Simulation summary

Calculations on a Zn atom (bonded to 4 O; 3.68 Å from the defect) at an O vacancy holding two H (charge +2; as one H on metal and a hydroxyl; the missing O was bonded to 2 In and 2 Zn; nearest metals In at 1.9 Å, In at 2.1 Å, Zn at 2.4 Å, Zn at 3.1 Å and Ga at 3.6 Å) in InGaZnO4 (amorphous, low density, 5.53 g/cm³) with DFT-r2SCAN (remark: such values missed their lab check; a learned potential made the glass) yield a nuclear quadrupole coupling constant C_Q of ⁶⁷Zn of 40.7 MHz and an asymmetry parameter η of the electric field gradient tensor of 0.17.